{"compound": "C diffusion along the coincidence interface of Mo(110) with N-terminated wurtzite AlN(000-1)", "system": "matched at 6:5 surface cells, rotated by 19.5°, AlN strained by 1.4% and -0.6%", "method": "r²SCAN", "remark": "this method missed its lab check; an idealized interface; some host atoms leave their sites in the lowest form", "energy of the interstitial C above the most stable state of C there [eV]": 0.00}